Within HSE06 on r2SCAN geometries, an O atom (bonded to 2 In and 1 Ga; 2.49 Å from the defect) at interstitial H (charge -1; as H on metal; nearest metals In at 1.7 Å, Ga at 2.6 Å, In at 2.8 Å, In at 3.0 Å and In at 3.4 Å) in amorphous In-Ga oxide (In:Ga = 2:1) (remark: such values missed their lab check; a learned potential made the glass; usually not the lowest form at this charge; includes a lasting rearrangement of the glass) is found to have a ¹⁷O C_Q of 6.52 MHz.

Within HSE06 on r2SCAN geometries, an O atom (bonded to 1 In and 3 Zn at 1.97 to 2.22 Å) in amorphous ternary oxide containing indium and zinc in a mole ratio of 2 to 1 (defect-free, quenched sample 4) (remark: such values missed their lab check; a learned potential made the glass; the sign means little, as η is near 1) is found to have a ¹⁷O C_Q of -1.99 MHz.

Within DFT-r2SCAN, an O atom (neighbours Ga at 1.86 Å (which has 4 O), In at 2.07 Å (5 O), In at 2.08 Å (6 O); 2.48 Å from the defect) at interstitial H (charge -1; as H on metal; nearest metals In at 1.7 Å, Ga at 2.6 Å, In at 2.7 Å, Ga at 2.8 Å and Zn at 2.8 Å) in amorphous In-Ga-Zn-O (In:Ga:Zn = 1:4:1) (remark: such values missed their lab check; a learned potential made the glass; usually not the lowest form at this charge) is found to have a ¹⁷O C_Q of 5.86 MHz and an asymmetry ηQ of the quadrupole coupling tensor of 0.46.

An O atom (bonded to 3 Ga; 3.32 Å from the defect) at an O vacancy (charge 0; the missing O was bonded to 1 In and 3 Ga; nearest metals Ga at 1.6 Å, Ga at 1.7 Å, Ga at 2.3 Å, In at 2.7 Å and Ga at 3.2 Å) in amorphous ternary oxide containing indium and gallium in a mole ratio of 1 to 2 was studied in LAK on r2SCAN geometries (remark: such values missed their lab check; a learned potential made the glass), where its ¹⁷O C_Q equals 6.00 MHz.

Within HSE06 on r2SCAN geometries, an O atom (bonded to 3 Ga; 3.96 Å from the defect) at an O vacancy with one H 3.4 Å away (charge +1; as H on metal; the missing O was bonded to 2 Ga and 1 Zn; the metals nearest to the vacant site are Ga at 1.7 Å, Ga at 2.0 Å, Zn at 2.1 Å, Ga at 3.3 Å and Zn at 3.4 Å) in amorphous ternary oxide containing gallium and zinc in a mole ratio of 2 to 1 (remark: such values missed their lab check; a learned potential made the glass) is found to have a ¹⁷O C_Q of 6.46 MHz.

Within HSE06 on r2SCAN geometries, an O atom (bonded to 2 In, 1 Ga and 1 Zn; 2.98 Å from the defect) at an O vacancy holding one H (charge -1; as H on metal; the missing O was bonded to 2 In, 1 Ga and 1 Zn; nearest metals In at 2.1 Å, Zn at 2.1 Å, Ga at 2.3 Å, In at 2.9 Å and Ga at 3.4 Å) in amorphous In-Ga-Zn-O (In:Ga:Zn = 2:3:1) (remark: such values missed their lab check; a learned potential made the glass; it may ionize in a larger cell; metals trap two of the electrons, and in HSE06 such forms are almost never as stable as charge +1) is found to have a ¹⁷O C_Q of 5.34 MHz.

Within LAK on r2SCAN geometries, an O atom (bonded to 3 Ga; 2.97 Å from the defect) at an O vacancy (charge +2; the missing O was bonded to 3 Ga; nearest metals Ga at 2.3 Å, Ga at 2.3 Å, Ga at 2.5 Å, Ga at 3.1 Å and Ga at 3.1 Å) in am-Ga2O3 (remark: such values missed their lab check; a learned potential made the glass) is found to have a ¹⁷O C_Q of 5.54 MHz.

An O atom (bonded to 2 In, 1 Ga and 1 Zn; to 1 In, 1 Ga and 1 Zn without the defect; 2.43 Å from the defect) at interstitial H (charge -1; as H on metal; nearest metals In at 1.9 Å, In at 1.9 Å, Zn at 2.3 Å, In at 2.7 Å and Ga at 3.3 Å) in amorphous In-Ga-Zn-O (In:Ga:Zn = 3:2:1) was studied in HSE06 on r2SCAN geometries (remark: such values missed their lab check; a learned potential made the glass; usually not the lowest form at this charge), where its ¹⁷O C_Q equals -2.54 MHz.

An O atom (bonded to 4 In; to 3 In without the defect; 3.97 Å from the defect) at interstitial H (charge -1; as a hydroxyl; nearest metals In at 2.4 Å, In at 2.5 Å, In at 2.7 Å, In at 2.9 Å and In at 2.9 Å) in am-In2O3 was studied in LAK on r2SCAN geometries (remark: such values missed their lab check; a learned potential made the glass; it may ionize in a larger cell; metals trap two of the electrons, and in HSE06 such forms are almost never as stable as charge +1; includes a lasting rearrangement of the glass), where its ¹⁷O C_Q equals 3.10 MHz.

Within HSE06 on r2SCAN geometries, an O atom (bonded to 3 Ga at 1.83 to 1.90 Å) in amorphous ternary oxide containing gallium and zinc in a mole ratio of 5 to 1 (defect-free, quenched sample 6) (remark: such values missed their lab check; a learned potential made the glass) is found to have a ¹⁷O C_Q of 6.80 MHz.

Within DFT-r2SCAN, an O atom (bonded to 3 In and 2 Zn; to 3 In and 1 Zn without the defect; 3.14 Å from the defect) at an O vacancy (charge +2; the missing O was bonded to 2 In and 2 Zn; nearest metals Zn at 1.8 Å, In at 2.6 Å, Zn at 2.6 Å, In at 2.7 Å and In at 3.4 Å) in amorphous In-Ga-Zn-O (In:Ga:Zn = 2:1:3) (remark: such values missed their lab check; a learned potential made the glass; includes a lasting rearrangement of the glass) is found to have a ¹⁷O C_Q of -1.73 MHz and an asymmetry ηQ of the quadrupole coupling tensor of 0.49.

An O atom (bonded to 4 Zn; 3.94 Å from the defect) at interstitial H (charge +1; as a hydroxyl; nearest metals Zn at 2.4 Å, Zn at 2.4 Å, Zn at 2.5 Å, Zn at 2.6 Å and In at 2.8 Å) in amorphous ternary oxide containing indium and zinc in a mole ratio of 1 to 2 was studied in LAK on r2SCAN geometries (remark: such values missed their lab check; a learned potential made the glass), where its ¹⁷O C_Q equals -1.78 MHz.

An O atom (bonded to 3 In and 1 Ga; 2.36 Å from the defect) at interstitial H (charge -1; as H on metal; nearest metals In at 1.8 Å, In at 1.9 Å, Ga at 2.8 Å, In at 3.1 Å and In at 3.4 Å) in amorphous In-Ga oxide (In:Ga = 3:1) was studied in DFT-r2SCAN (remark: such values missed their lab check; a learned potential made the glass; usually not the lowest form at this charge), where its ¹⁷O C_Q equals 3.03 MHz and its asymmetry ηQ of the quadrupole coupling tensor equals 0.84.

An O atom (bonded to 2 In and 2 Zn; 3.45 Å from the defect) at interstitial H (charge -1; as H on metal; nearest metals In at 1.7 Å, Ga at 2.5 Å, Ga at 3.1 Å, Ga at 3.1 Å and In at 3.2 Å) in amorphous In-Ga-Zn oxide (In:Ga:Zn = 1:2:1) was studied in DFT-r2SCAN (remark: such values missed their lab check; a learned potential made the glass; usually not the lowest form at this charge; the sign means little, as η is near 1), where its ¹⁷O C_Q equals 1.97 MHz and its asymmetry ηQ of the quadrupole coupling tensor equals 0.96.

Within HSE06 on r2SCAN geometries, an O atom (bonded to 4 In; 3.34 Å from the defect) at interstitial H (charge -1; as H on metal; nearest metals In at 1.8 Å, In at 2.2 Å, In at 2.8 Å, In at 3.0 Å and In at 3.3 Å) in amorphous ternary oxide containing indium and zinc in a mole ratio of 5 to 1 (remark: such values missed their lab check; a learned potential made the glass; the structure isn't a minimum in HSE06; usually not the lowest form at this charge) is found to have a ¹⁷O C_Q of 3.63 MHz.

An O atom (bonded to 1 Ga and 3 Zn; 3.64 Å from the defect) at interstitial H (charge +1; as a hydroxyl; nearest metals Zn at 2.4 Å, Zn at 2.4 Å, Zn at 2.5 Å, Ga at 2.6 Å and Zn at 2.6 Å) in amorphous In-Ga-Zn-O (In:Ga:Zn = 1:3:6) was studied in DFT-r2SCAN (remark: such values missed their lab check; a learned potential made the glass), where its ¹⁷O C_Q equals -2.59 MHz and its asymmetry ηQ of the quadrupole coupling tensor equals 0.73.